We ran DFT-r2SCAN on an O interstitial defect in ruthenium monoaluminide (Pm-3m, no. 221) (energetically preferred site, O with 2 Al and 4 Ru neighbors, referenced to O2 gas) (remark: not checked against measurements) and found that its solution energy E_sol excluding zero-point energy is -0.99 eV and its solution energy E_sol including zero-point energy is -0.95 eV.
When one He atom in densified amorphous SiO2 (at one cell's lowest site, centred 2.86 Å from the nearest atom of the undisturbed glass, closest contact He to O 2.87 Å) is calculated with rev-vdW-DF2 on r2SCAN+rVV10 geometries (remark: not checked against measurements; the glass is a bond-switching model), the solution energy (relative to the free gas, negative if bound) is -0.04 eV.